At the PBE+D3(BJ) level, Al substituting for Si in willemite-II Si3N4 in I-43d (1 in 24) shows a total magnetic moment per cell of 1 Bohr magnetons and a highest spin magnetic moment among all atomic sites of 0.054 Bohr magnetons. According to DFT-PBE, BaPbRuSnO6 in No. 82 has a net magnetic moment μ of 0.20 μB per atom.